## amorphous Al2O3 on cubic bixbyite In2O3(001), O atom (bonded to 1 H at 0.96 Å and 2 Al at 1.81 to 1.87 Å; bonded to the added H; 3.6 Å into the amorphous Al2O3 from the interface) at interstitial H (charge +1; 4.2 Å into the amorphous Al2O3 from the interface) in a stack
hybrid DFT (HSE06) results
remark: one small model of the interface; includes a wider rearrangement of the stack
IAO-derived net atomic charge q(O) in the ground state: -0.76 e

## SnO2:Ta (P42/mnm, 6.25% of the Sn sublattice, [Ta] = 1.7×10²¹ cm⁻³), periodic array of neutral dopants, at the undoped r2SCAN lattice, no spin-orbit coupling
LAK on r2SCAN geometries results
remark: not checked against measurements; dopant states pin the Fermi level, so the carrier count is an estimate
mean energy of the lowest Ta d level in the conduction band (above the valence band edge): 3.75 eV
bottom of the lowest Ta d level in the conduction band (above the valence band edge): 3.49 eV
top of the lowest Ta d level in the conduction band (above the valence band edge): 3.82 eV
filling of the lowest Ta d level in the conduction band: 9 %
share on Ta of the lowest Ta d level in the conduction band: 60 %

## non-crystalline Ga2O3, Ga atom (bonded to 5 O at 1.85 to 2.13 Å), defect-free, quenched sample 2
HSE06 on r2SCAN geometries results
remark: such values missed their lab check; a learned potential made the glass
C_Q(⁷¹Ga): -18.2 MHz

## lone tungsten (W) atom on free-standing monolayer h-BN with an isolated B vacancy, lattice stretched 4% in both in-plane directions, at the transition state for passing through
r2SCAN+rVV10 results
normal distance to the central plane of the 2D layer: 0.08 angstrom
QTAIM charge of W: 1.49 e
local magnetic moment on the W atom from Hirshfeld partitioning: 0.67 Bohr magnetons
M_tot: 1 Bohr magnetons
nearest-neighbor W–N distance: 1.83 angstrom
sheet distortion energy (E_dist): 0.67 eV